Simulation summary

[PBE+D3(BJ)] In4Se3S [P-6m2, #187]: mean electron mass = 0.08 m_e
[rSCAN] Sn2Si2CGe3 [Amm2]: density of states within about 0.2 eV of the Fermi level = 0.138 states/eV per atom
[SevenNet-0 (machine-learned potential)] Hf2TiGeO8 [Cm, #8], +0.5% (001) biaxial strain: energy relative to the unstrained cell = 0.565 meV/atom, mean in-plane stress, positive in tension = 1.342 GPa
[Tersoff (force field)] hexagonal-diamond Ge [P63/mmc], -1% biaxial strain in the (0001) plane: lowest optical phonon at the zone centre (negative if imaginary) = 113.2 cm⁻¹
[GGA-PBEsol] Mo4AlC3 [P63/mmc], +3% uniaxial strain along [11-20]: volume = 12 Å³/atom
[PET-MAD-S 1.6 (machine-learned potential)] Sb5As3 [Cm, #8] (remark: doubtful: it relaxed to a cell whose proportions differ from the given one's by over 8%): lowest optical phonon at the zone centre (negative if imaginary) = 44.51 cm⁻¹
[GGA-PBE] Ni2GaAs [Pmc2_1, #26]: density of states within about 0.2 eV of the Fermi level = 0.375 states/eV per atom
[DFT-LDA] GeSiO4 [C2] (remark: doubtful): hole mass (harmonic mean over directions) = 3.631 m_e
[HSE06@PBE] cubic perovskite caesium cadmium fluoride: theoretical smallest direct gap = 6.728 eV
[GGA-PBE] SnSi3C4 [P-43m, #215]: mean electron mass = 0.56 m_e
[GGA-PBEsol] Ba2TiRuO6 [P4/mmm, #123], -0.5% (001) biaxial strain (remark: doubtful): net moment = 0.1 μB/atom
[DFT-LDA] CdIn2Te4 [P1] (remark: doubtful: it includes the strain energy of another functional's geometry): energy relative to the I-4 order = 10.74 meV/atom